Compound & Case & Functional & Remark & Ge-Cl distance at the transition state (a bond that the reaction forms) [Å] & Mo-H distance at the transition state (a bond that the reaction forms) [Å] & Ge-H distance at the transition state (a bond that the reaction breaks) [Å] & Mo-Cl distance at the transition state (a bond that the reaction breaks) [Å] & Lower bound on the transition state's imaginary frequency [cm-1] & Zero-point correction to the transition-state energy (relative to the separated reactants) [eV] \\
\hline
H/Ge(100)-(2×1) at one H per dimer atom & reaction Ge-H* + MoO2Cl2 → Ge-Cl* + MoHO2Cl, 1.28 nm² cell & r²SCAN+rVV10 & - & 2.56 & 1.80 & 1.93 & 2.49 & 87 & -0.01 \\
dimerized (100) face of Si$_{0.5}$Ge$_{0.5}$ (2×1 reconstruction, every dimer atom singly H-terminated) & reaction Ge-H* + MoO2Cl2 → Ge-Cl* + MoHO2Cl, 1.22 nm² cell & r²SCAN+rVV10 & one random arrangement of the alloy & 2.56 & 1.79 & 1.97 & 2.49 & 91 & 0.00 \\